Calculated properties

* Magnéli phase V<sub>5</sub>O<sub>9</sub>: r²SCAN+U root mean square displacement (RMSD) of V along the crystallographic a axis at 298 K 0.065 Å, rms displacement u<sub>rms</sub> of V along [010] at T = 298 K 0.061 Å, root mean square atomic displacement (V, ∥ c, 298 K) 0.061 Å, root mean square displacement (RMSD) of O along the crystallographic a axis at 298 K 0.075 Å, rms displacement u<sub>rms</sub> of O along [010] at T = 298 K 0.074 Å, root mean square atomic displacement (O, ∥ c, 298 K) 0.074 Å
* FeHfSbO<sub>6</sub> [P4<sub>2</sub>nm]: r²SCAN+U root mean square atomic displacement (Fe, ∥ c, 298 K) 0.056 Å, rms displacement of Fe perpendicular to c at 298 K 0.068 Å, root mean square atomic displacement (Hf, ∥ c, 298 K) 0.052 Å, rms displacement of Hf perpendicular to c at 298 K 0.063 Å, root mean square atomic displacement (Sb, ∥ c, 298 K) 0.048 Å, rms displacement of Sb perpendicular to c at 298 K 0.053 Å
* CuZnP2O7 [P-1]: r2SCAN root mean square displacement (RMSD) of P along the crystallographic a axis at 298 K 0.067 Å, rms displacement u<sub>rms</sub> of P along [010] at T = 298 K 0.064 Å, root mean square atomic displacement (P, ∥ c, 298 K) 0.079 Å, root mean square displacement (RMSD) of O along the crystallographic a axis at 298 K 0.090 Å, rms displacement u<sub>rms</sub> of O along [010] at T = 298 K 0.083 Å, root mean square atomic displacement (O, ∥ c, 298 K) 0.103 Å
* BaY2F8 [P4/mmm]: r2SCAN root mean square atomic displacement (Ba, ∥ c, 298 K) 0.075 Å, rms displacement of Ba perpendicular to c at 298 K 0.105 Å, root mean square atomic displacement (Y, ∥ c, 298 K) 0.096 Å, rms displacement of Y perpendicular to c at 298 K 0.072 Å, root mean square atomic displacement (F, ∥ c, 298 K) 0.110 Å, rms displacement of F perpendicular to c at 298 K 0.105 Å
* Cs<sub>3</sub>Mo<sub>2</sub>Br<sub>9</sub> [P6<sub>3</sub>/mmc]: r²SCAN+U+rVV10 root mean square atomic displacement (Cs, ∥ c, 298 K) 0.176 Å, rms displacement of Cs perpendicular to c at 298 K 0.165 Å, root mean square atomic displacement (Mo, ∥ c, 298 K) 0.134 Å, rms displacement of Mo perpendicular to c at 298 K 0.122 Å, root mean square atomic displacement (Br, ∥ c, 298 K) 0.159 Å, rms displacement of Br perpendicular to c at 298 K 0.151 Å
* TlCu(CO<sub>3</sub>)(OH) [P6<sub>3</sub>/m]: r²SCAN+rVV10 root mean square atomic displacement (C, ∥ c, 298 K) 0.104 Å, rms displacement of C perpendicular to c at 298 K 0.109 Å, root mean square atomic displacement (O, ∥ c, 298 K) 0.111 Å, rms displacement of O perpendicular to c at 298 K 0.140 Å
* SrCrF5 [C2/c]: r²SCAN+U root mean square displacement (RMSD) of Sr along the crystallographic a axis at 298 K 0.090 Å, rms displacement u<sub>rms</sub> of Sr along [010] at T = 298 K 0.090 Å, root mean square atomic displacement (Sr, ∥ c, 298 K) 0.091 Å, root mean square displacement (RMSD) of Cr along the crystallographic a axis at 298 K 0.084 Å, rms displacement u<sub>rms</sub> of Cr along [010] at T = 298 K 0.081 Å, root mean square atomic displacement (Cr, ∥ c, 298 K) 0.079 Å
* Ba<sub>2</sub>NiO<sub>4</sub> [I4/mmm]: r²SCAN+U root mean square atomic displacement (Ba, ∥ c, 298 K) 0.074 Å, rms displacement of Ba perpendicular to c at 298 K 0.078 Å, root mean square atomic displacement (Ni, ∥ c, 298 K) 0.071 Å, rms displacement of Ni perpendicular to c at 298 K 0.064 Å, root mean square atomic displacement (O, ∥ c, 298 K) 0.093 Å, rms displacement of O perpendicular to c at 298 K 0.089 Å